Task: estimate the r2SCAN+rVV10 result for Sn₂Ge₂SSe₃ in Pm ((001) plane strained biaxially by +1%).
Answer: computed bandgap energy 1.03 eV

Task: estimate the HSE06 result for scandium thallium tin bromide (ScTlSnBr₆) in P312 (uniaxial strain ε = +1.5% along [11̄00]).
Answer: computed bandgap energy 3.52 eV

Q: What does RS-DDH give for KBrF₆ in R3̄ (in the KClF₆ lattice)?
A: The computed bandgap energy is 6.92 eV.

Q: What does HSE06 give for cesium potassium cadmium arsenide (CsKCd₂As₂) in C2/m?
A: The computed bandgap energy is 0.44 eV.